{"formula": "CH3OH + F → CH3O + HF reaction with all species adsorbed on Ir(111)", "xc": "harmonic transition-state theory on optB88-vdW//rev-vdW-DF2", "remark": "the same calculation in rev-vdW-DF2 missed its lab check on barriers; a lower minimum lies just before the saddle", "log10 of the forward rate constant in s⁻¹ (200 °C, per site at unit coverages)": 12.1, "log10 of the forward rate constant in s⁻¹ (300 °C, per site at unit coverages)": 12.4, "log10 of the forward rate constant in s⁻¹ (400 °C, per site at unit coverages)": 12.7}